First-principles data

compound; symmetry; system; method; remark; result
reaction Ru(acac)(CO)* → Ru(acac)* + CO* on Al/Ru-terminated RuAl(110); -; acac: acetylacetonate; RPBE//rev-vdW-DF2; this method puts whole depositions too far uphill; energy change of the surface reaction, each species adsorbed on its own -0.27 eV
oxygen vacancy close to the interface between amorphous Al₂O₃ and (-201) β-Ga₂O₃; -; 5.0 angstroms inside the Al₂O₃ (amorphous) from interface 1; TASK; "one site in one model; shallow levels aren't counted; a lower structure may be missing"; stable charge across the gap of β-Ga2O3 2 e
protonolysis reaction TiCl₄(g) + PH₃(g) → Ti(PH₂)Cl₃(g) + HCl(g); -; -; transition-state theory with Eckart tunneling on r2SCAN-D4//ωB97X-D3(BJ); the same calculation in ωB97M-V missed its lab check on rates; "log10 of the bimolecular rate constant in cm³/(molecule·s) at 100 °C (high-pressure limit) -32.2; log10 of the bimolecular rate constant in cm³/(molecule·s) at 200 °C (high-pressure limit) -28.1; log10 of the bimolecular rate constant in cm³/(molecule·s) at 300 °C (high-pressure limit) -25.3; log10 of the bimolecular rate constant in cm³/(molecule·s) at 400 °C (high-pressure limit) -23.3"
CH₃CH₂I* dissociation to CH₃CHI* and H* on the Ir(111) surface at a Cp precoverage of 1.9 nm⁻²; -; surface cell area 1.61 nm²; rev-vdW-DF2; "not checked against measurements; the layer has a lower arrangement that the search missed"; energy change of the surface reaction, each species adsorbed on its own -0.17 eV
α-cristobalite SiO2(101) with 4.9 single silanols per nm²; -; "reaction O-W(NtBu)2(NMe2)* + H2O2 → O-W(NtBu)2(OOH)* + HNMe2 (co-reactant's ligand exchange; following O-H* + W(NtBu)2(NMe2)2 → O-W(NtBu)2(NMe2)* + HNMe2; the grafted W is bonded to one O of the surface), 1.63 nm² cell"; HSE06-D3(BJ)//r2SCAN+rVV10; -; E_LUMO − E_vac of the slab after reaction, with any gaseous byproduct removed -1.61 eV
NbSi₂ (niobium disilicide); P6₂22; vacancy-mediated Cu diffusion, Si-site substitutional–vacancy pair, vacancy also on the Si site; optB86b-vdW on r2SCAN geometries; the same calculation in r2SCAN missed its lab check; Q at fixed vacancy concentration 0.87 eV
gaseous AlMe(OMe); -; name: methoxo(methyl)aluminium; binary-encounter-Bethe (BEB) theory on G0W0 levels//ωB97X-D3(BJ); this method missed its lab check; σ_max (total electron-impact ionization) 11.5 Å²
Nb₂N (diniobium nitride); P-31m; Naᵢ migration; optB86b-vdW on r2SCAN geometries; not checked against measurements; "migration barrier within the (001) plane 0.60 eV; migration barrier in all three dimensions 1.24 eV; dissolution energy of Na at the rate-limiting saddle point (reference: bulk sodium) 8.10 eV"
[Cd(C₆H₆O₇)(H₂O)₃] in water; -; "octahedral, singlet, ligand bound by 1 alcohol OH and 2 carboxyl O, protonated at carboxyl O and coordinated alcohol O; ligand, in any protonation state: citrate"; ωB97M-V/SMD//B3LYP-D4 with 12 explicit outer waters; -; net IAO charge on the outer-sphere waters 0.16 e
Pt (platinum); Fm-3m; free-standing (111) slab, 1.13 nm thick,, 5 atomic layers thick, top surface covered by an ordered fluorine overlayer at 7.5 atoms nm⁻²; RPBE on rescaled PBEsol geometries; this method missed its lab check on elements' work functions; (Φ_top + Φ_bottom)/2 6.63 eV
aqueous conversion of [WO2(C2HO4)(C2O4)(OH)]²⁻ (distorted octahedral, singlet, ligand bound by 3 carboxyl O, protonated at carboxyl O) to [WO2(C2O4)2]²⁻ (octahedral, singlet, ligand bound by 4 carboxyl O); -; "balanced by liquid water; ligand, in any protonation state: oxalate"; LC-ωPBE-D3(BJ)/SMD//B3LYP-D4 with no outer waters; not checked against measurements; standard-state Gibbs free energy change (25 °C) -22.9 kJ/mol
monoclinic HfO₂(001) sandwiched between Ti₃AlC(001) electrodes; -; "O atom (bonded to 2 Hf at 2.01 to 2.02 Å and 1 Ti at 2.11 Å; 2.9 Å from the defect's centre; 2.1 Å into the monoclinic HfO2(001) from the electrode's outer plane) at interstitial B (0.6 Å outside the electrode's outer plane) in a stack"; LAK ΔSCF on r2SCAN geometries; "atoms' shifts narrowly missed their lab check; one small model of the interface; the stack's own moments are left out; the oxide's binding energies are probably too high"; O 1s BE (vs. E_F, calibrated to one measured line) 530.63 eV